Task: estimate the HSE06@PBE result for the wurtzite MgSe(10-10) surface [P63mc] (thickness t = 11.0 Å).
Answer: ionization energy 6.88 eV

Q: What does PBE0 give for In2SSe [Pmn21]?
A: The calculated band gap is 1.85 eV.

Q: What does DFT (PBE) give for Al6As3P2Sb [P31m]?
A: The bulk modulus is 68 GPa.

Task: estimate the PET-OMat-S (machine-learned potential) result for neutral H at an interstitial site in Ge4Sn [C2/m] (Ge-rich limit, 30-atom supercell).
Answer: formation energy 0.87 eV

Task: estimate the DFT (PBEsol) result for c-O2Zr.
Answer: density 6.290 g/cm³, mean distance to the nearest neighbour 2.194 Å, lattice constant a 5.067 Å and mean distance from Zr to its 6 nearest neighbours 2.194 Å
Experimentally, O2Zr (Fm-3m) has a density of 5.89 g/cm³ (cubic, single crystal) and a = 5.08 Å (fluorite).

Q: What does DFT (PBEsol) give for the MgTe3Zn2(100) surface [Imm2] (thickness t = 4.4 Å)?
A: The electron affinity is 2.99 eV.

Task: estimate the DFT (PBEsol) result for the zincblende CdTe(110) surface (thickness t = 4.6 Å).
Answer: surface energy 0.23 J/m²

Q: What does DFT (r2SCAN) give for the C2N2Nb3Zr(11-20) surface [P3m1] (thickness t = 4.6 Å)?
A: The work function is 3.73 eV.